Computed values

rVV10 gives NbZr2TiSi4 in Pm an average DOS within approximately ±0.2 eV of the Fermi level of 0.451 states/eV per atom.